DFT results

* CO on the (110) surface of molybdenum precovered with 11.4 oxygen atoms per nm², surface cell area 1.75 nm²: rev-vdW-DF2 (remark: this method missed its lab check on clean surfaces; the layer rearranges into a higher form than its reference, and a lower one may exist; the layer has a lower arrangement that the search missed) adsorption energy (negative if bound) -1.31 eV
* NH2 adsorbed on α-cristobalite SiO2(101) with 4.9 F per nm², coverage 0.61 per nm², intact: r²SCAN+rVV10 (remark: not checked against measurements) adsorption energy (negative if bound) -0.30 eV
* trisilylamine adsorbed on amorphous Al2O3 with 7.2 F per nm², coverage 0.90 per nm², intact: r²SCAN+rVV10 (remark: not checked against measurements; one small patch, and a learned potential made the glass; the surface is metastable, as it has a lower form) adsorption energy (negative if bound) -1.23 eV
* AlEt3 adsorbed on bare Ge(100), with buckled dimers (p(2×2)), molecular adsorbate, areal density 0.78 nm⁻²: ωB97M-V//r²SCAN+rVV10 (remark: the same calculation in r2SCAN+rVV10 missed its lab check; counts from the monomer, though the vapour can be largely dimers; at best metastable, as a reacted form is lower in r2SCAN+rVV10) adsorption energy (negative if bound) -1.35 eV